Formula & Symmetry & Theory & Electronic density of states near the Fermi level (within about 0.2 eV) [states/eV per atom] \\
\hline
In3NAsSb & Cm & r2SCAN+SOC & 0.090 \\